First-principles data

r²SCAN predicts that TiVMo$_{2}$ (F$\bar{4}$3m, #216) has a states at the Fermi level of 0.88 per eV per atom.

r²SCAN gives Sc$_{3}$Ni$_{2}$RuGa$_{3}$ (P$\bar{6}$2m, #189) a states at the Fermi level of 0.58 per eV per atom.